Simulation summary

PBEsol+D3 gives O on the F site (O$_\text{F}$) in Hg$_{3}$S$_{2}$F$_{2}$ (I2$_{1}$3) (x_O = 6.25%) a total spin moment m$_{s}$ of the cell of 1 μB and a maximum local spin moment of 0.484 μB.

SG4 gives Ag on the Au site (Ag$_\text{Au}$) in BaAuCu (P-6m2) (1 in every 8 substituted) (remark: doubtful) a DOS near E$_{F}$ (about ±0.4 eV) of 0.405 states/eV per atom.

DFT (r2SCAN) predicts that Sc$_{2}$Zr$_{2}$Ag (I4/mmm) has a formation energy per atom of -0.10 eV per atom.

PET-OMAD-S+D3(BJ) (machine-learned potential) predicts that Br on the S site (Br$_\text{S}$) in HfSTe (P2$_{1}$/m) (1 in every 8 substituted) has a ΔE$_{sub}$ of 0.29 eV.

DFT (r2SCAN) gives neutral Fe on the Mn site (Fe$_\text{Mn}$) (site 2 of 2) in Mn$_{3}$FeNi$_{12}$ (Cmmm) (32-site supercell, all Δμ = 0 relative to the elemental phases) a formation energy E$_{f}$ of 0.23 eV.

DFT-PBEsol gives Ir$_{3}$Te$_{2}$ (R32) a volume of 19.7 Å3/atom.

HSE06@PBE gives the (010) surface of InGa3P2As2 (Cm) (6.0 Å film) a calculated energy gap of 1.02 eV.

SG4 gives the (11-20) surface of NiAs-type NbS (P63/mmc) (4.9 Å film) a work function of 3.60 eV.

DFT-PBEsol predicts that a (110)-oriented ZnGaBi surface (F-43m) (film thickness 9.3 Å) has a γ$_{surf}$ of 0.49 J m⁻².

PBEsol+D3 predicts that a (11-20)-oriented CaMg$_{2}$S$_{3}$ surface (P-3m1) (film thickness 9.4 Å) has an ionization energy of 4.38 eV.

HSE12s predicts that the (110) surface of NiPS (Pca21) (7.7 Å film) (remark: doubtful) has a calculated minimum vertical band gap of 0.513 eV.

hybrid DFT (HSE06) gives a (110)-oriented Fe$_{2}$PtPdNi$_{2}$ surface (P4/mmm) (film thickness 3.7 Å) a DOS near E$_{F}$ (about ±0.2 eV) of 0.340 states/eV per atom and a maximum local spin moment of 3.423 μB.

hybrid DFT (HSE06) gives P on the C site (P$_\text{C}$) (next to 3 Mo and 3 Ti) in TiMo$_{3}$C$_{2}$N$_{2}$ (P3m1) (1 in every 8 substituted) (remark: doubtful: it includes the strain energy of another functional's geometry) a ΔE$_{sub}$ of 0.06 eV.

DFT (r2SCAN) gives HgCoS$_{2}$ (R-3m) a DOS near E$_{F}$ (about ±0.4 eV) of 0.468 states/eV per atom.

MACE-MPA-0 (machine-learned potential) predicts that BaInAgSSe$_{2}$ (Cmcm) has a Debye temperature from elastic constants of 182.8 K.

hybrid DFT (HSE06) predicts that the (11-20) surface of NaBeP (P-6m2) (14.6 Å film) has a nearest-neighbor distance averaged over all atoms of 2.339 Å, a vertical distance between the film's topmost and bottommost nuclei of 13.34 Å and a smallest interatomic separation of 1.944 Å.

DFT (r2SCAN) gives a (100)-oriented ordered InGaS$_{1.5}$Se$_{1.5}$ surface (C2) (film thickness 9.5 Å) (remark: doubtful: it includes the strain energy of another functional's geometry) a γ$_{surf}$ of 0.32 J m⁻².

hybrid DFT (HSE06) predicts that Sr on the La site (Sr$_\text{La}$) in LaAl$_{3}$O$_{6}$ (C2/c) (1 in every 4 substituted) has a calculated maximum gap around the Fermi energy of 3.999 eV, a calculated HOMO-LUMO gap of 1.505 eV, a total spin moment m$_{s}$ of the cell of 1 μB and a maximum local spin moment of 0.434 μB.

hybrid DFT (HSE06) gives a (001)-oriented trirutile nickel tantalate surface (film thickness 18.0 Å) a net magnetization of 0.22 Bohr magnetons per atom.

HISS predicts that a (110)-oriented Zr$_{3}$Fe$_{2}$Ir surface (P4/mmm) (film thickness 6.8 Å) (remark: doubtful) has a work function of 4.06 eV.

hybrid DFT (HSE06) gives a neutral Al monovacancy (V$_\text{Al}$) in TiTaAl$_{2}$ (P4/mmm) (32-site supercell, all Δμ = 0 relative to the elemental phases) (remark: doubtful: it includes the strain energy of another functional's geometry) a formation energy E$_{f}$ of 3.28 eV.

DFT (r2SCAN) predicts that neutral interstitial Y (Y$_\text{i}$) in Y$_{2}$AuIn$_{8}$ (P4/mmm) (33-atom supercell) has a largest atomic shift in the host crystal of 0.290 Å.

DFT (r2SCAN) predicts that Ga on the Si site (Ga$_\text{Si}$) in W$_{2}$Mo$_{4}$C$_{5}$Si (P3m1) (1 in every 4 substituted) has a ΔE$_{sub}$ of 0.11 eV.

DFT-PBEsol predicts that Si$_{3}$Ge$_{4}$ (C2/m) has a formation energy per atom of 0.02 eV per atom.